Simulation summary

Within optB88-vdW//r2SCAN+rVV10, the reaction hexyne → C6H9* + H* (by C-H scission; hexyne = 3-hexyne) on disordered RuO2 layer on Ru(0001), with 3.8 OH per nm² (a model of ruthenium's native oxide) (1.57 nm² cell) (remark: r2SCAN+rVV10 missed its lab check on barriers; its electronic state is in doubt; one patch of a glass that a learned potential made) is found to have a surface reaction barrier starting from the adsorbed state of 1.24 eV and an ETS − E(separated reactants) of 0.01 eV.

HfCl4 adsorbed on a full inhibitor layer of imidazole (bound by imidazole → C3H3N2* + ½ H2; 6.1 per nm²), less one molecule per cell, on bare W(110) (1.48 nm² cell) was studied in optB88-vdW//r2SCAN+rVV10 (remark: not checked against measurements; the inhibitors move aside, over an unknown barrier), where its molecular E_ads, negative for exothermic adsorption equals -1.27 eV.

The reaction [C4H9S]* + HfCpCl3 → Cl* + [C4H9S]Hf(C5H5)Cl2 (HfCpCl3 = trichloro(cyclopentadienyl)hafnium) at a full inhibitor layer of butanethiol (bound by BuSH → C4H9S* + ½ H2; 5.7 per nm²), less one molecule per cell, on clean Ru(0001) (1.57 nm² cell, gas at 10 Pa) was studied in transition-state theory on rev-vdW-DF2//r2SCAN+rVV10 (remark: not checked against measurements; from a constrained structure, not a true saddle; with estimated vibrations), where its log10 of the first-order rate constant for reaction of the adsorbed species, in s⁻¹, at 250 °C equals -3.8.

HfCl4 adsorbed on a full inhibitor layer of isopropanol (bound by iPrOH → C3H7O* + ½ H2; 3.4 per nm²) on bare Cu(111) (1.48 nm² cell, gas at 10 Pa) was studied in transition-state theory on optB88-vdW//r2SCAN+rVV10 (remark: not checked against measurements; the adsorbed precursor has a lower state, perhaps behind a barrier; with estimated vibrations), where its log10(equilibrium coverage) of the molecularly adsorbed species at 250 °C, as a fraction of sites and with reactions neglected equals -7.8.

The reaction Mo(NtBu)2(NMe2)* + H2 → MoH(NtBu)2* + HNMe2 on wurtzite CoO(0001) with 5.7 bridging OH per nm² (a model of cobalt's native oxide), carrying the product of O-H* + Mo(NtBu)2(NMe2)2 → O-Mo(NtBu)2(NMe2)* + HNMe2 (1.40 nm² cell) was studied in rev-vdW-DF2//r2SCAN+rVV10 (remark: not checked against measurements; the reference surface relaxed to a lower form; this method nearly closes the oxide's gap), where its surface reaction barrier starting from the adsorbed state equals 1.27 eV, its ETS − E(separated reactants) equals 1.21 eV, its energy change of reaction from isolated reactants to adsorbed products equals -0.16 eV, its energy of the separated products relative to the separated reactants equals 0.97 eV and its desorption energy of the gaseous by-product equals 1.12 eV.

MoO2Cl2 adsorbed on a full inhibitor layer of pyridine (bound by pyridine → C5H4N* + ½ H2; 4.2 per nm²) on clean Pt(111) (1.67 nm² cell) was studied in r2SCAN+rVV10 (remark: the adsorbed precursor is ionized, so this holds only at about one per cell), where its shortest distance from the molecule's O to an inhibitor's H equals 2.26 angstrom, its Mo height of the precursor above the pristine layer's top heavy atom equals 2.0 angstrom and its sum of the Bader net atomic charges over the adsorbed molecule equals -0.62 e.

Within rev-vdW-DF2//r2SCAN+rVV10, the reaction C4H9S* + H2 → BuSH + H* at a full inhibitor layer of butanethiol (bound by BuSH + OH* → C4H9S* + H2O; 4.1 per nm²) on native oxide of molybdenum, modeled as amorphous MoO3 with 4.1 OH per nm² (1.46 nm² cell) (remark: r2SCAN+rVV10 missed its lab check on layers' densities and losses; one patch of a glass that a learned potential made) is found to have an energy change of reaction from isolated reactants to adsorbed products of 1.14 eV, an energy of the separated products relative to the separated reactants of 1.31 eV and a desorption energy of the gaseous by-product of 0.18 eV.

The reaction Hf(NMe2)4 → Hf(NMe2)3* + NMe2* (Hf(NMe2)4 = tetrakis(dimethylamido)hafnium) on hydroxylated hexagonal La2O3(0001) (10.0 OH/nm²) (1.20 nm² cell) was studied in optB88-vdW//r2SCAN+rVV10 (remark: r2SCAN+rVV10 missed its lab check on barriers; a lower path may exist; the slab has a lower form; the surface has many forms, and lower ones may exist), where its ETS − E(separated reactants) equals -0.66 eV.

The reaction [C3H3N2]* + Ru(tmm)(CO)3 → [C3H3N2]Ru(tmm)(CO)2* + CO (Ru(tmm)(CO)3 = tricarbonyl(trimethylenemethane)ruthenium) at a full inhibitor layer of imidazole (bound by imidazole → C3H3N2* + ½ H2; 3.9 per nm²), less one molecule per cell, on TiN(100) (clean surface) (1.78 nm² cell) was studied in r2SCAN+rVV10 (remark: an unconfirmed saddle), where its Bader partial charge on the reacting N atom in the transition-state structure equals -1.21 e, its Bader partial charge on the reacting Ru atom in the transition-state structure equals 0.92 e and its Bader partial charge on the reacting C atom in the transition-state structure equals 1.08 e.

The reaction O-[C10H23Si]* + Ru(EtCp)2 → O-Ru(EtCp)* + [C10H23Si]EtCp (Ru(EtCp)2 = bis(ethylcyclopentadienyl)ruthenium) at a full inhibitor layer of (dimethylamino)dimethyl(octyl)silane (bound by SiMe2(nOct)(NMe2) + H* → SiC10H23* + C2H7N; 2.8 per nm²) on amorphous SiO2 with 4.1 OH per nm² (1.45 nm² cell, gas at 10 Pa) was studied in transition-state theory on optB88-vdW//r2SCAN+rVV10 (remark: not checked against measurements; a structure isn't fully relaxed; from a constrained structure, not a true saddle; one patch of a glass that a learned potential made; the slab has a lower form; with estimated vibrations), where its Arrhenius activation energy of the surface reaction starting from the adsorbed state at 250 °C equals 5.62 eV, its log10 of the first-order rate constant for reaction of the adsorbed species, in s⁻¹, at 250 °C equals -43.1 and its log10 γ (γ = reaction probability per collision) at 250 °C equals -48.6.

Within HSE06-D3(BJ)//r2SCAN+rVV10, the reaction [C4H9S]* + GaMe3 → Me* + [C4H9S]GaMe2 (GaMe3 = trimethylgallium) at a full inhibitor layer of butanethiol (bound by BuSH + OH* → C4H9S* + H2O; 3.3 per nm²), less one molecule per cell, on amorphous HfO2 with 6.7 OH per nm² (1.19 nm² cell) (remark: not checked against measurements; one patch of a glass that a learned potential made) is found to have an energy of the separated products relative to the separated reactants of 2.03 eV.

The reaction MoOCl4 → MoCl4* + O* on Si(100)-(2×1), with one NH2 and one H on each dimer, and every NH2 on the same side of the row (1.18 nm² cell, gas at 10 Pa) was studied in transition-state theory on rev-vdW-DF2//r2SCAN+rVV10 (remark: this method missed its lab check on sticking probabilities; an electron probably moves on adsorption; with estimated vibrations), where its log10 of the net rate per site in s⁻¹ at 150 °C, ignoring competing reactions equals 2.6, its log10 of the net rate per site in s⁻¹ at 250 °C, ignoring competing reactions equals 3.4, its log10 of the net rate per site in s⁻¹ at 350 °C, ignoring competing reactions equals 3.0 and its log10 of the net rate per site in s⁻¹ at 450 °C, ignoring competing reactions equals 2.7.